| formula | space group | case | theory | remark | result |
|---|---|---|---|---|---|
| reaction Al(CH3CH(CH2)CH3)2(iPr-amd)* → Al(CH3CH(CH2)CH3)(iPr-amd)* + CH3CH(CH2)CH3* on Al-terminated θ-CuAl2(001) | - | iPr-amd: N,N'-diisopropylacetamidinate | rev-vdW-DF2 | this method puts whole depositions too far uphill | ΔE_r (each adsorbed species calculated separately) -0.61 eV |
| Hf0.5Zr0.5O2:Ti (Pca2₁, Ti on 12.5% of cation sites) | - | (001) film at +2% biaxial strain, one quasi-random Hf14Zr14Ti4O64 cell, single domain, axis 1 the long one and 3 along the polarization as counted from fluorite | r2SCAN+rVV10 | not checked against measurements | second-order elastic constant C11 109 GPa; second-order elastic constant C22 332 GPa; second-order elastic constant C33 333 GPa; second-order elastic constant C23 87 GPa; second-order elastic constant C13 10 GPa; second-order elastic constant C12 6 GPa |
| cubic boron monoarsenide (BAs) | F-43m, no. 216 | anti-phase boundary on the (110) plane, after sliding sideways from the ideal structure, with 10×10²⁰ free holes per cm³ | LDA on r2SCAN geometries | not checked against measurements | fault energy per unit area 291 mJ/m² |
| aqueous equilibrium [Zr(OH)4(H2O)2] + HSO3⁻ + H⁺ ⇌ [Zr(SO3)(OH)2(H2O)4] | - | ligand, in any protonation state: sulfite | ωB97M-V/SMD//B3LYP-D4 with 12 explicit outer waters | not checked against measurements, and ωB97M-V/SMD's mean absolute error on binding constants is 1.8 log units | logarithm of the equilibrium constant (log_10 K) at 25 °C 11.7; standard Gibbs free energy of reaction at 25 °C -66.8 kJ mol⁻¹ |
| bare Cu(111) | - | C atom (bonded to H and 2 C; one of 2 alike) of intact adsorbed thiophene, coverage 1.14 per nm² | PBEsol ΔSCF on r2SCAN+rVV10 geometries | its lab check passed, but had no case like this | C 1s core-level binding energy relative to E_F (calibrated against one experimental peak) 284.65 eV |
| zinc-blende Si0.5Ge0.5 | - | Ni substitutional on Si, an ordered alloy, net spin 1 μB at charge -1 and 2 μB at charge -2 | DD-r2SCAN | the spin is unsure; the carrier changes its orbital on the way; such barriers missed their lab check, and real ones can be far lower | classical electron trapping barrier from configuration-coordinate potential energy curves, defect charge -1 before capture 0.27 eV; E_b (Marcus), electron capture, q = -1 0.31 eV |
| RhCl2 adsorbed on Rh(211) already carrying 3.7 Cl adatoms per square nanometre | - | 1.07 nm² cell | optB88-vdW//rev-vdW-DF2 | the same calculation in rev-vdW-DF2 missed its lab check on clean surfaces | formation energy, ΔE_form, using solid Rh, HCl gas and H2 gas as references -1.98 eV; change in adsorption energy relative to the clean surface (positive = weaker binding) 0.50 eV |
| elementary step TaI* + H* → Ta* + HI* on Al3Ta(110) with Al termination | - | - | harmonic transition-state theory on optB88-vdW//rev-vdW-DF2 | the same calculation in rev-vdW-DF2 missed its lab check on barriers | base-10 logarithm of the per-site reverse rate constant in s⁻¹ at 300 °C and unit coverages 12.7 |
| tetragonal tungsten silicide (WSi2) | I4/mmm, no. 139 | vacancy-assisted Cu migration, on Si's site, paired with a vacancy of Si | r2SCAN | not checked against measurements; may not be converged with the cell's size | vacancy–solute binding energy, positive for attraction -0.56 eV |
| gas-phase ion-pair formation e⁻ + AsHMe → AsH⁻ + CH3⁺ + e⁻ | - | - | ωB97M-V//ωB97X-D3(BJ) | not checked against measurements | thermochemical threshold E_th(0 K) 11.21 eV |
| SiO2(101) (α-cristobalite, 4.9 single SiOH/nm²) | - | RuO4 adsorbed, 1.63 nm² cell | transition-state theory on optB88-vdW//r2SCAN+rVV10 | not checked against measurements | activation energy of non-dissociative desorption at 250 °C (Arrhenius) 0.37 eV; lg(k_des/s⁻¹), molecular desorption, T = 150 °C 10.7; lg(k_des/s⁻¹), molecular desorption, T = 250 °C 11.6; lg(k_des/s⁻¹), molecular desorption, T = 350 °C 12.1; lg(k_des/s⁻¹), molecular desorption, T = 450 °C 12.5 |
| gas-phase dissociative electron attachment e⁻ + MoCp(allyl)(CO) → MoCp(CO)⁻ + allyl | - | - | B2GP-PLYP-D3(BJ)//ωB97X-D3(BJ) | not checked against measurements; a ground state's spin is unsure | thermochemical threshold E_th(0 K) 2.98 eV |
| monoclinic hafnium dioxide | P2_1/c, no. 14 | Mn substitutional on Hf, net spin 3 μB at charge 0 and 4 μB at charge -1 | HSE06 | such energies were too low in their lab check | E_em^vert (e⁻ capture, initial q = 0) 2.42 eV; vertical optical ionization energy, electron to the conduction band, initial charge state -1 5.00 eV |
| InGaZnO4 in a low-density amorphous state at 5.53 g/cm³ | - | O atom (bonded to 1 In, 1 Ga and 2 Zn; 3.33 Å from the defect) at an O vacancy holding one H (charge +1; as H on metal; the missing O was bonded to 2 In and 1 Zn; nearest metals In at 1.9 Å, In at 2.0 Å, In at 3.2 Å, Zn at 3.4 Å and In at 3.4 Å) | r2SCAN | not checked against measurements; a learned potential made the glass; includes a lasting rearrangement of the glass; without the cell's charged background, about 0.2 eV higher per unit of positive charge; with the core hole its sign may differ | ΔE_B(O 1s, initial state) with respect to the pristine-film O average 0.28 eV; defect-induced initial-state shift in the O 1s binding energy of the same atom 0.08 eV |
| amorphous phase of In-Ga-Zn-O with 3:2:1 cation stoichiometry | - | In atom (neighbours O at 2.11, 2.13, 2.17, 2.18, 2.20 and 2.61 Å; nearest metal Zn at 3.14 Å; 3.73 Å from the defect) at an O vacancy (charge +1; the missing O was bonded to 2 In and 2 Ga; nearest metals In at 2.1 Å, Ga at 2.3 Å, In at 2.3 Å, Ga at 2.4 Å and In at 3.0 Å) | HSE06 on r2SCAN geometries | not checked against measurements; a learned potential made the glass; it may ionize in a larger cell; this method's Ga and In couplings were 30 to 70% too small in two measured radicals; the isotropic part lacks core polarization; this form is never the stable one in HSE06 | Fermi contact term for ¹¹⁵In 218 MHz; ¹¹⁵In hyperfine coupling tensor principal component (smallest in magnitude) 218 MHz; intermediate-magnitude principal value of the ¹¹⁵In hyperfine tensor 218 MHz; strongest principal hyperfine coupling to the indium-115 nucleus 220 MHz |
| boron at the (11-21)[1-100] symmetric tilt grain boundary in hcp ruthenium | - | one solute atom per 0.84 nm² | r2SCAN | only its sign was checked against measurements; the host has moments that may be an artifact | Rice-Wang ΔW_sep per solute, no solute migration to a better surface site after cleavage (< 0 embrittling) -1.27 eV; change in ideal work of separation per area, solute remaining where cleavage leaves it -0.24 J/m^2 |
| orthorhombic NaAuIn2 | Cmcm, no. 63 | r2SCAN structure, axes a < c < b | LAK + Boltzmann transport with a constant mean free path | the same calculation in r2SCAN missed its lab check; the mean Hall coefficient's sign depends on the scattering that is assumed | ordinary Hall effect (OHE) coefficient in a weak a-axis magnetic field at 295 K (negative for electrons) -4.72 ×10⁻¹⁰ m³/C; normal Hall coefficient at 295 K (low field along b, negative for n-type conduction) 1.35 ×10⁻¹⁰ m³/C; ordinary weak-field Hall coefficient at 295 K with the field along the c axis (negative for electron-like carriers) 1.88 ×10⁻¹⁰ m³/C; orientation-averaged normal Hall coefficient at 295 K (low field, negative for n-type conduction) -0.500 ×10⁻¹⁰ m³/C |
| gaseous WBr3 | - | name: tungsten tribromide | PBE0-D3(BJ)//ωB97X-D3(BJ) | not checked against measurements; a ground state's spin is unsure | adiabatic ionization potential 7.95 eV |
| regular network Zn-O bond near the interface of a-InGaZn4O7 with an a-Al2O3 overlayer | - | 0.1 Å into the amorphous InGaZn4O7 from interface 2, total charge 0, reaction: Zn-O + H2 → Zn-H + H-O | r2SCAN + transition-state theory with a kT/h prefactor | one path at one site in one model; not checked against measurements | log10 of the zero-point-energy-corrected forward reaction frequency in Hz (s⁻¹) at 125 °C 2.0; log10 of the zero-point-energy-corrected forward reaction frequency in Hz (s⁻¹) at 400 °C 6.7; decadic logarithm of the ZPVE-corrected rate constant of the reverse reaction in s⁻¹ at 125 °C 2.0; decadic logarithm of the ZPVE-corrected rate constant of the reverse reaction in s⁻¹ at 400 °C 6.7 |
| aqueous-phase Si-C bond scission by acidic hydrolysis (H3O⁺) in the Si(OH)3-CH2CH2SiH3 cluster model of SiC or SiCO | - | 3 further explicit waters, etchant at 1 mol/L, dissociative path | PBE0-D3(BJ)/SMD//B3LYP-D4 | this method missed its lab check; probably too high, as the hydronium must stay beside the bond | Δ‡G at 25 °C (greatest increase from the reactants or any preceding local minimum) 181.5 kJ mol⁻¹; log10(k_Eyring/s⁻¹) per bond at 25 °C with 1 mol/L etchant -19.0 |
| gaseous Mg(iPr)Cl | - | name: chloro(isopropyl)magnesium | ωB97M-V//ωB97X-D3(BJ) | not checked against measurements | vertical ionisation energy (VIE) 8.78 eV; adiabatic ionization potential 8.04 eV; adiabatic electron affinity (EA_a) 0.50 eV; vertical detachment energy of the anion 1.06 eV |
| gas-phase ion-pair formation e⁻ + PdCpF → PdCp⁺ + F⁻ + e⁻ | - | - | ωB97M-V//ωB97X-D3(BJ) | not checked against measurements; a ground state's spin is unsure | thermochemical threshold E_th(0 K) 7.23 eV |
| gas-phase dissociative electron attachment e⁻ + Hguan → CH3CHNHC(N(CH3)2)NCH(CH3)2 + CH3⁻ | - | parent molecule: N,N'-diisopropyl-N'',N''-dimethylguanidine | ωB97M-V//ωB97X-D3(BJ) | not checked against measurements | thermochemical threshold E_th(0 K) 3.46 eV |
| polar Pca2₁ phase of Hf0.5Zr0.5O2 with 18.8 cat.% Al and compensating vacancies on 4.69% of O sites | - | stress-free, one quasi-random Hf13Zr13Al6O61 cell | r2SCAN+rVV10 | not checked against measurements | a 5.183 angstrom; unit-cell edge b 4.972 angstrom; cell length c 5.062 angstrom |
| V_O in a-In-Ga-Zn-O (In:Ga:Zn = 2:1:3) | - | Fermi level at the conduction band minimum, against ½O2 | HSE06 | a learned potential made the glass; not checked against measurements | standard deviation of the defect formation energy across sites (q = +2) 0.66 eV |
| V_O–2F complex near the interface of a-HfO2 on a-In2O3 | - | 6.5 Å into the amorphous In2O3 from interface 1 | HSE06 | one site in one model | total spin moment in charge state 0 0.00 μB |
| trigonal LN | - | Ru substitutional on Nb | r2SCAN | - | net atomic charge of Ru from Bader analysis, defect charge state +3 2.53 e; net atomic charge of Ru from Bader analysis, defect charge state +2 2.42 e; net atomic charge of Ru from Bader analysis, defect charge state +1 2.30 e; net atomic charge of Ru from Bader analysis, defect charge state 0 2.18 e; net atomic charge of Ru from Bader analysis, defect charge state -1 1.95 e; net atomic charge of Ru from Bader analysis, defect charge state -2 1.71 e |
| gaseous SiCl2I | - | name: dichloroiodosilyl radical | binary-encounter-Bethe (BEB) theory on Hartree-Fock orbitals with an ωB97M-V threshold | not checked against measurements | total electron impact ionisation cross-section at 70 eV 13.8 Å²; total electron impact ionisation cross-section at 100 eV 12.9 Å²; total electron impact ionisation cross-section at 200 eV 9.67 Å²; total electron impact ionisation cross-section at 500 eV 5.41 Å²; total electron impact ionisation cross-section at 1000 eV 3.21 Å² |
| corundum (aluminium oxide) | - | vacant Al site neighboring a vacant O site, charge -1, atom: Al with 6 O at 1.83 to 1.98 Å, 2.4 Å from the defect | PBEsol ΔSCF on r2SCAN geometries | such values missed their lab check, which had only other elements | Al 2p BE shift vs. pristine crystal -1.09 eV |
| c-[CH2CH2CH2CHCH] adsorbed on Mo3Si(110) with Si termination | - | - | detailed balance with unit sticking on optB88-vdW//rev-vdW-DF2 | the same calculation in rev-vdW-DF2 missed its lab check on binding energies | log10(k_des/s⁻¹) at 200 °C 9.5; log10(k_des/s⁻¹) at 300 °C 10.9; log10(k_des/s⁻¹) at 400 °C 11.9 |
| regular network Zr-O bond near the interface of a-SiO2 with an a-ZrO2 overlayer | - | 2.1 Å into the amorphous ZrO2 from interface 1, total charge 0, reaction: Zr-O + H2 → Zr-H + H-O | r2SCAN+rVV10 + transition-state theory with a kT/h prefactor | one path at one site in one model; not checked against measurements | log10 of the zero-point-energy-corrected forward reaction frequency in Hz (s⁻¹) at 125 °C -16.5; log10 of the zero-point-energy-corrected forward reaction frequency in Hz (s⁻¹) at 400 °C -4.2; decadic logarithm of the ZPVE-corrected rate constant of the reverse reaction in s⁻¹ at 125 °C 10.3; decadic logarithm of the ZPVE-corrected rate constant of the reverse reaction in s⁻¹ at 400 °C 11.6 |
| TiF(NH3) + F⁺ + 2e⁻ channel in the electron ionization of gas-phase TiF2(NH3) | - | - | ωB97M-V//ωB97X-D3(BJ) | not checked against measurements; a ground state's spin is unsure | thermochemical threshold E_th(0 K) 24.16 eV |